At the r²SCAN on r²SCAN+rVV10 geometries level, a surface N atom (bonded to 2 H and Si, and to N of the adsorbate; level with the adsorbate-free surface's top heavy atom) beside intact adsorbed NH on β-Si3N4(0001) with 6.0 NH2 and 6.0 NH per nm² (coverage 0.67 per nm²) (remark: at best metastable, as a reacted form is lower) shows a N Bader charge (ground state) of -1.10 e and a QTAIM charge of N in the presence of the core hole, including the hole's charge of -1.14 e.

At the r²SCAN on r²SCAN+rVV10 geometries level, an N atom (in C4H12N2Si; bonded to 2 C and Si) of reacted SiH2(NMe2)2 (split into C4H12N2Si (on O and Ru) and 2 × H (on Ru)) on Ru(0001) with a quarter monolayer of atomic oxygen adsorbed at hcp hollows in a (2×2) arrangement (at a coverage of 0.99/nm²) (remark: other products may be lower) shows a N Bader charge (ground state) of -1.56 e, a QTAIM charge of N in the presence of the core hole, including the hole's charge of -1.32 e and a Bader electrons gained by the adsorbate upon core-hole creation (overestimates the charge transfer) of 0.50.

According to r²SCAN on r²SCAN+rVV10 geometries, an N atom (in C4H13N2Si; bonded to 2 C and Si; accepting an H bond from O) of the adsorbed product of the step O-H* + SiH(NMe2)3 → O-SiH(NMe2)2* + HNMe2 on low-cristobalite SiO2 (101) facet terminated by single silanols at 4.9/nm² (at a coverage of 0.61/nm²) (remark: the product may have lower forms) has a N Bader charge (ground state) of -1.51 e, a QTAIM charge of N in the presence of the core hole, including the hole's charge of -1.32 e and a Bader electrons gained by the adsorbate upon core-hole creation (overestimates the charge transfer) of 0.13.